First-principles data

* In3Ga3NP4As (P1), +0.75% biaxial strain in the (010) plane: HSE calculated band-gap energy 0.96 eV
* MgPbMo2O8 (magnesium lead molybdenum oxide) (I-4): GGA-PBEsol calculated band-gap energy 1.83 eV
* TaVSi (tantalum vanadium silicide) (P4/nmm): HSE calculated band-gap energy 0.00 eV
* Ti2O (titanium oxide) (P42/mnm), constrained to the Zr2O lattice: HISS calculated band-gap energy 0.00 eV
* Hf2InTe4 (hafnium indium telluride) (P2/m), uniaxially strained by +2% along [010]: r²SCAN calculated band-gap energy 0.00 eV
* Al3AsN2 (R32): rVV10 calculated band-gap energy 1.44 eV
* ZnLuAlSe4 (zinc lutetium aluminum selenide) (I-4): HSEsol calculated band-gap energy 3.32 eV
* NaUO3 (sodium uranium oxide) (Pm-3m): r2SCANh calculated band-gap energy 2.64 eV
* Ca2OS (Pmmn): r²SCAN calculated band-gap energy 2.90 eV
* CrMn2I6 (chromium manganese iodide) (C2/m), -0.5% (001) biaxial strain: vdW-DF (remark: doubtful: the gap is so narrow that the bands may be crossed or inverted) calculated band-gap energy 0.08 eV
* S5SeSn2V (P3m1): HSEsol calculated band-gap energy 0.00 eV
* RhSnTe (rhodium tin telluride) (P21/c): r2SCANh calculated band-gap energy 0.65 eV
* BiSb3SeTe5, nanosheet: HSE06@PBE calculated band-gap energy 1.09 eV
* Co2GaIr2Mn2Si (P-4m2), +1.5% (001) biaxial strain: HSE calculated band-gap energy 0.00 eV
* WCu (Pmma), on the lattice of WIr: HSE calculated band-gap energy 0.00 eV
* V2MoO8 (Cmm2): M05-2X calculated band-gap energy 5.34 eV
* CsAuSe2 (cesium gold selenide) (P4/mbm), pressure: 0.5 GPa: GW (G0W0 from r2SCAN) calculated band-gap energy 2.21 eV
* AlHf2NbO8 (aluminum hafnium niobium oxide) (I-4m2), -0.8% (001) biaxial strain: DD-RSH-CAM calculated band-gap energy 5.25 eV
* Zr-Ti-Ir compound Zr3Ti3Ir2 (R32): OFR2 calculated band-gap energy 0.00 eV
* C5H4N2O2 (P21/m), uniaxially strained by -2% along [010]: HSE06+D3 calculated band-gap energy 4.38 eV
* beta-acetonitrile (C2H3N) (Cmc21), pressure: 3 GPa: HSE12 calculated band-gap energy 8.02 eV
* Ge2Si7Sn3 (P3m1): HSE12+SOC calculated band-gap energy 0.83 eV
* Sb3Al2N3P2 (Cm): GGA-PBEsol (remark: doubtful: the gap is so narrow that the bands may be crossed or inverted) calculated band-gap energy 0.06 eV
* La-Ni-Al compound LaNi4Al2 (I4/mmm): GGA-PBEsol calculated band-gap energy 0.00 eV